amorphous InGaZnO4, In atom (bonded to 6 O; 3.94 Å from the defect) at interstitial H (charge -1; as H on metal; nearest metals Ga at 1.6 Å, Zn at 1.8 Å, Zn at 2.9 Å, Ga at 3.1 Å and Zn at 3.5 Å)
functional: LAK on r2SCAN geometries
remark: such values missed their lab check, which had only other elements; a learned potential made the glass; usually not the lowest form at this charge; includes a lasting rearrangement of the glass
¹¹⁵In NMR quadrupolar coupling parameter C_Q: -207 MHz